{"compound": "(100) YCu7O12 surface", "space_group": "Im-3, no. 204", "system": "2 O termination above 2 O and 4 Cu", "method": "r²SCAN", "vacuum work function [eV]": 6.64}